Crystal, Symmetry, Case, Method, Remark, Result, experiment
zinc-blende BeSe, F-43m, -3% isotropic strain within the (111) plane, LDA, -, mh* (harmonic average over directions) 0.339 m₀, -
C10H14MgN4O8, P-1, pressurized to 3 GPa, r²SCAN+rVV10, doubtful, mh* (harmonic average over directions) 3.302 m₀, -
Ba2MnO8P2, C2/m, "+1.6% biaxial strain in (001), no Poisson relaxation", HISS, doubtful, mh* (harmonic average over directions) 1.730 m₀, -
NbO6ScSr2, I4/m, -, PBEsol, doubtful, mh* (harmonic average over directions) 2.225 m₀, -
Ca4PdO6, R-3c, -, PBEsol, doubtful, mh* (harmonic average over directions) 1.801 m₀, -
C2H6Cd, P21/c, -, r²SCAN+D3(BJ), -, mh* (harmonic average over directions) 1.371 m₀, -
C14H22CuN4, P-1, -, LDA, doubtful, mh* (harmonic average over directions) 7.008 m₀, -
ZrTiO4, Pmmm, -2.4% uniaxial strain along [010], rSCAN, -, mh* (harmonic average over directions) 2.076 m₀, -
MgO2Zn, P3m1, +1.5% axial strain in the [11-20] direction, PBEsol, doubtful, mh* (harmonic average over directions) 0.749 m₀, -
S3Sr2, P-1, -, PBEsol, doubtful, mh* (harmonic average over directions) 1.050 m₀, -
GeMgO3, P21/m, -3% axial strain in the [010] direction, rev-vdW-DF2, -, "mh* (harmonic average over directions) 3.625 m₀; strain energy 10.23 meV per atom; σ (uniaxial, tension positive) -8.845 GPa", -
cotunnite HfO2, -, -, GLLB-SC, -, mh* (harmonic average over directions) 1.249 m₀, -
C6N6O3, P21, pressurized to 6 GPa, rVV10, doubtful, mh* (harmonic average over directions) 3.072 m₀, -
cubic CdS, F-43m, -, LDA (VWN), -, mh* (harmonic average over directions) 0.235 m₀, CdS (P63mc): hole mass = 0.8 m_e (density-of-states)
MgTe2Zr, P63/mmc, pressurized to 1 GPa, TM, doubtful: the gap is so narrow that the bands may be inverted, mh* (harmonic average over directions) 0.653 m₀, -
Cs2F5HfKO, I4mm, -, PBEsol, doubtful: two programs disagree under PBEsol, mh* (harmonic average over directions) 3.432 m₀, -